crystal  symmetry  method  remark  formation enthalpy [eV/atom]
CaMg3Ti4O12  Pm  rSCAN  doubtful: it includes the strain energy of another functional's geometry  -3.28
SrMg2Au4Al  #166  DFT-HSE06  doubtful: it includes the strain energy of another functional's geometry  -0.55
Ca2Au2Cu  #71  AM05  doubtful: it relaxed to a cell whose proportions differ from the given one's by over 8%  -0.49
Hf3RhCo2  #123  N12  doubtful: it includes the strain energy of another functional's geometry  -0.54